DFT results

Cd5Se4S in P3m1
functional: perturbation theory (r2SCAN)
clamped-ion permittivity ε∞ used for AMSET transport calculations: 6.2